First-principles data

amorphous InGaZnO4 with a low mass density of 4.75 g cm⁻³, O atom (neighbours Ga at 1.88 Å (which has 4 O), Ga at 1.91 Å (4 O), In at 2.29 Å (5 O); 2.28 Å from the defect) at an O vacancy (charge +2; the missing O was bonded to 2 In and 1 Ga; nearest metals In at 1.9 Å, In at 2.5 Å, Ga at 2.7 Å, Ga at 3.4 Å and In at 3.8 Å); r²SCAN (remark: such values missed their lab check; a learned potential made the glass); ¹⁷O quadrupole coupling C_Q (eQV_zz/h): 6.73 MHz; electric field gradient asymmetry parameter: 0.55
AlH(N(CH3)2)2* on Al/Rh-terminated RhAl(110); rev-vdW-DF2 (remark: this method missed its lab check); chemisorption or physisorption energy (negative if bound): -3.35 eV; E_f (vs. Al(s), CH4(g), NH3(g), H2(g)): 0.30 eV
monoclinic HfO2 [P21/c], interstitial H next to interstitial H, net spin 0 μB at charge 0 and 1 μB at charge -1; r²SCAN (remark: one charge is never the lowest (negative U); one charge would lose its carrier to a band; from an extrapolated curve; such values missed their lab check); ΔE_rel at q = -1, initial geometry q = 0: 1.20 eV
amorphous Ga-Zn oxide (Ga:Zn = 1:1), O atom (bonded to 1 Ga and 2 Zn; 2.52 Å from the defect) at an O vacancy holding two H (charge +2; as one H on metal and a hydroxyl; the missing O was bonded to 2 Ga and 1 Zn; nearest metals Ga at 1.7 Å, Ga at 2.1 Å, Zn at 2.2 Å, Zn at 3.3 Å and Zn at 3.5 Å); LAK on r2SCAN geometries (remark: such values missed their lab check; a learned potential made the glass); ¹⁷O quadrupole coupling C_Q (eQV_zz/h): 4.27 MHz
OH-terminated amorphous SiO2 (4.1 OH nm⁻²), Cl atom (bonded to Al; accepting an H bond from O; one of 2 alike) of intact adsorbed AlMeCl2, 0.69 nm⁻² coverage; r2SCAN ΔSCF on r2SCAN+rVV10 geometries (remark: its lab check passed, but had no case like this; one small patch, and a learned potential made the glass; the surface is metastable, as it has a lower form); binding energy Eb of the chlorine 2p3/2 level with respect to the vacuum level of the surface without adsorbates (calibrated to one measured line): 204.83 eV
Al/Ni-terminated NiAl(110) with an adlayer of I atoms, periodic surface cell of 0.94 square nanometres; RPBE//rev-vdW-DF2 (remark: not checked against measurements); mean energy of formation per adsorbate from I2(g) at 7.5 per nm²: -0.77 eV; mean energy of formation per adsorbate from I2(g) at 8.5 per nm²: -0.66 eV
MoO2(NH3)Br* → MoO2(NH3)* + Br* on the Mo/N-terminated β-Mo2N(001) surface; rev-vdW-DF2 (remark: the barrier may be too low, as DFT didn't follow the whole path); dTS(Mo-Br), breaking bond: 3.33 angstrom; ν_imag of the transition state (magnitude, slab frozen): 43 1/cm; total net Bader charge of the adsorbed species in the TS geometry: -1.07 e; zero-point energy contribution to the forward activation barrier: -0.01 eV
Mo at the Σ9 (221)[1-10] symmetric tilt grain boundary in fcc Cu, solute coverage of 1.3 nm⁻²; r²SCAN (remark: this method missed its lab check); ΔE_seg of the lowest-energy segregation site vs. the most stable bulk Cu site (negative = favourable): -0.20 eV
As-doped 2H-MoSe2 (P63/mmc) with 2.08% of Se sites substituted (6.7×10²⁰ cm⁻³), non-SOC calculation, bulk layered phase, ordered array of charge-neutral dopants, undoped lattice constants from r2SCAN+rVV10; LAK on r2SCAN+rVV10 geometries (remark: not checked against measurements); Fermi level depth below the valence band maximum (undoped host, rigid-band approximation, same hole concentration): 0.292 eV; density of states at EF with the host bands unperturbed and EF shifted to give the same hole concentration: 3.9e+21 per eV per cm³
α-Al2O3 [#167], V_{Al}–N_{O} complex, charge +4, C1 symmetry, local vibrational mode: the highest of 3, mainly a stretch of O-N; r²SCAN (remark: its lab check passed, but had no case like this); harmonic wavenumber ν̃: 1598 1/cm; harmonic vibrational frequency with the defect's ¹⁴N replaced by ¹⁵N: 1564 1/cm; ¹⁸O-labelled mode wavenumber in the harmonic approximation (label replacing one ¹⁶O at 1.20 Å from the N of the defect): 1568 1/cm
decomposition of surface-bound CH3CH(CH2)NC to surface-bound CH3C(CH2)NC and hydrogen adatom on Ni(111); r2SCAN+rVV10//rev-vdW-DF2 (remark: not checked against measurements); reaction energy with each species adsorbed separately: -0.43 eV
amorphous Si3N4 film surface with NH2 and NH site densities of 4.3 and 4.3 nm⁻², respectively, W(CO)6 adsorbed, 1.16 nm² periodic slab model; transition-state theory on ωB97M-V//r2SCAN+rVV10 (remark: not checked against measurements; one patch of a glass that a learned potential made; the slab has a lower form); activation energy for molecular desorption from the Arrhenius equation at 250 °C: 0.52 eV; log10 of the molecular desorption rate constant in s⁻¹ at 150 °C: 10.6; log10 of the molecular desorption rate constant in s⁻¹ at 250 °C: 11.9; log10 of the molecular desorption rate constant in s⁻¹ at 350 °C: 12.6
2H-MoS2:N (P63/mmc, 6.25% S-site substitution, [N] = 2.3×10²¹ cm⁻³), non-SOC calculation, bulk layered phase, ordered array of charge-neutral dopants, undoped lattice constants from r2SCAN+rVV10; TASK on r2SCAN+rVV10 geometries (remark: not checked against measurements; its carriers are neither clearly free nor bound); doping-induced conduction band edge shift (aligned at the host cores): 0.122 eV; unfolded spectral weight of the conduction band minimum: 85 %; fraction of the conduction band edge state on nitrogen: 0.6 %
EtSH adsorbed on bare Si(100), with buckled dimers (p(2×2)), not dissociated, surface concentration 0.85E14 cm-2; RPBE-D3//r2SCAN+rVV10 (remark: the same calculation in r2SCAN+rVV10 missed its lab check; at best metastable, as a reacted form is lower in r2SCAN+rVV10); E_slab+ads − E_slab − E_ads,free: -1.20 eV
one platinum atom on an unsupported, defect-free monolayer of 1T-PtSe2; r2SCAN+rVV10 (remark: this method missed its lab check; a lower state that displaces an atom of the sheet isn't counted); binding energy at the most stable site, relative to the free atom (positive = bound): 3.54 eV; energy of the Pt atom at its global minimum site, bulk Pt as reference: 2.57 eV
junction of two bcc W(110) electrodes separated by Si at 12.3 atoms per nm², stack order bottom → top, close-packed rows ∥; RPBE (remark: the same calculation in r2SCAN missed its lab check; an idealized interface); work of separation along the weakest cleavage plane: 3.23 J/m2
MnCl2(10-14) facet, reaction Mn(py)2* + 2 Cl* → Mn vacancy + MnCl2(py)2(g) (py = pyridine) at a top Mn atom (originally bonded to 5 Cl), in-plane supercell area: 1.58 nm2; ωB97M-V//r2SCAN+rVV10 (remark: not checked against measurements; a state may be metastable); energy to desorb the etch product: 2.45 eV
the gas-phase dissociation CHF2I → CHF2 + I; B2GP-PLYP-D3(BJ)//ωB97X-D3(BJ) (remark: not checked against measurements); bond strength (BDE, 0 K): 2.13 eV
Si2N2O with an amorphous structure, one Ar atom, guest stationary in the most stable position of one cell, its centre 2.53 Å from the nearest atom of the empty glass, nearest guest–host pair Ar–O at 2.70 Å; r2SCAN+rVV10 (remark: a learned potential made the glass); highest harmonic eigenfrequency of the guest with the glass immobilised: 190 1/cm; 2nd highest guest harmonic frequency in the frozen-host approximation: 160 1/cm; 3rd highest guest harmonic frequency in the frozen-host approximation: 140 1/cm
an extra Ru atom in amorphous Si3N4, charge +3, mean over cells' lowest sites; r²SCAN (remark: a learned potential made the glass; the guest binds to a flaw of the glass in some cells); Bader charge on the Ru atom: 1.14 e; total magnetic moment: 1 μ_B
PF3 adsorbed on Ru(0001) already carrying 5.9 CO adsorbates per square nanometre, periodic surface cell of 1.02 square nanometres; optB88-vdW//rev-vdW-DF2 (remark: the same calculation in rev-vdW-DF2 missed its lab check on clean surfaces); chemisorption or physisorption energy (negative if bound): -1.76 eV; change in adsorption energy relative to the clean surface (positive = weaker binding): 0.04 eV
w-GaN, stress-free, uniform polarization reversal through the layered hexagonal structure; r²SCAN (remark: not checked against measurements); ferroelectric switching energy barrier: 495.4 meV per formula unit
Cu(P(CH3)3)(acac) adsorbed on Al-terminated θ-CuAl2(001), acac: acetylacetonate; optB88-vdW//rev-vdW-DF2 (remark: the same calculation in rev-vdW-DF2 missed its lab check; a bond is so stretched that an adsorbate may be little more than its pieces); chemisorption or physisorption energy (negative if bound): -3.98 eV; ΔEf (vs. Cu(s), CH4(g), H2O(g), PH3(g), H2(g)): 2.84 eV
4H-SiC(000-1) with bilayer-height steps and H termination away from the reaction site, reaction NH3(g) → NH2* + H* (dissociative adsorption; NH2 goes to the Si atom and H to the C atom) at an atom of a step's edge and the lower terrace's nearest (bare Si and bare C), 2.62 nm² simulation cell; r2SCAN+rVV10 (remark: this method missed its lab check on barriers; no saddle was found); forward barrier from the beginning of the reaction path: 0.00 eV
Si-O bond breaking by H2PO4⁻(aq) in SiO2 modeled as a Si(OSiH3)F2-OSiH3 cluster, 3 additional explicit water molecules, 1 M etchant, associative pathway, not the lowest path found; ωB97M-V/SMD//B3LYP-D4 (remark: this method missed its lab check); Δ‡G at 25 °C (greatest increase from the reactants or any preceding local minimum): 42.9 kJ mol⁻¹
cubic GaP, Cl_{P} defect; HSE (remark: a further charge may be stable); highest thermodynamically stable charge state: 2 e
amorphous MoO3 with 4.1 OH per nm² (a model of molybdenum's native oxide), reaction O-H* + MoO2Cl2 → O-MoO2Cl* + HCl at a full inhibitor layer of 3-hexyne (bound by hexyne + H* → C6H11*; 2.7 per nm²), 1.46 nm² cell; optB88-vdW//r2SCAN+rVV10 (remark: not checked against measurements; from a constrained structure, not a true saddle; one patch of a glass that a learned potential made; the products lie above the transition state); ETS relative to the separated reactants: 0.03 eV; inhibitor-induced shift in transition-state energy (inhibited minus uninhibited surface, each at its best site): 0.03 eV
vacancy-compensated Sr-doped Pca2₁ ZrO2, Sr on 3.12% of cation sites and vacancies on 1.56% of O sites, zero external stress, single Zr31SrO63 SQS cell, concerted ferroelectric switching via tetragonal geometry; r2SCAN+rVV10 (remark: not checked against measurements); ferroelectric switching energy barrier: 37.8 meV per formula unit; E_reversed − E_initial (dopants fixed in place): 25.5 meV per formula unit; ferroelectric polarization Ps along c, half of the total reversal 2P_s: 48.0 μC/cm²
Mg3La [#225], at the r2SCAN equilibrium geometry; LAK; Fermi velocity averaged over the Fermi surface: 6.51 ×10⁵ m/s
gas-phase reaction TiCl3(NHiPr) → TiHCl3 + HN=CMe2; PBE0-D3(BJ) (remark: not checked against measurements; the saddle lies below the separated products); enthalpy of activation at 298 K (one step): 173.1 kJ mol⁻¹; activation entropy ΔS‡ at T = 298 K and p = 1 bar for a single step: -6 J/(mol K)
Ge-substituted anatase TiO2 (2 Ge on Ti sites per 8 formula units), one special quasirandom structure, stress-free, space group C2/m; DD-PBE0 on r2SCAN+rVV10 geometries (remark: not checked against measurements); computed band gap: 3.69 eV
the second transition state in the aqueous cleavage of the Si-N bond of Si(OH)2-NH in the ring Si(OH)2NH(SiH2NH)2 (a cluster model of silicon nitride) by HF with H3O⁺, 3 further explicit waters, etchant at 1 mol/L, its parts already together, associative path; at this point: H transfer; ωB97M-V/SMD//B3LYP-D4; Si–N(leaving group) Wiberg bond index: 0.42; IAO charge on the central Si atom: 1.87 e; IAO atomic charge on the departing N atom: -0.95 e